{"formula": "Hg2STe", "sg": "P-4m2, #115", "case": "-0.5% biaxial strain in the (001) plane", "xc": "MACE-MPA-0 (machine-learned potential)", "strain energy [meV/atom]": 0.184, "half-trace of the in-plane stress tensor (compression negative) [GPa]": -0.184}